Simulation summary

Within DFT (r2SCAN), rhombohedral CeThN₂ in No. 166 (without spin polarization) is found to have a calculated E_gap of 0.00 eV.
triclinic Ca₃Ga₃N₅ in No. 2 was studied in hybrid DFT (HSE06), where its calculated E_gap equals 2.92 eV.